CuBS2 (P4_12_12) | r2SCAN+rVV10 | V/N: 15 Å3/atom
antifluorite K2Se (Fm-3m) | DFT-r2SCAN | density: 2.30 g cm⁻³ | formation energy ΔE_cp relative to the most competing phases: -191 meV/atom | cohesive energy per atom: 2.71 eV/atom [observed: density = 2.29 g/cm³, cohesive energy = 2.7 eV per atom (heats of formation)]